Simulation summary

crystal	space group	system	functional	shortest Gd–N bond length, q = +1 [Å]	gadolinium displacement from the lattice site in the +1 charge state [Å]	shortest Gd–N bond length, q = 0 [Å]	gadolinium displacement from the lattice site in the 0 charge state [Å]	shortest Gd–N bond length, q = -1 [Å]	gadolinium displacement from the lattice site in the -1 charge state [Å]
h-BN	P6₃/mmc	point defect Gd_B	r2SCAN+rVV10	2.13	1.29	2.13	1.10	2.15	1.15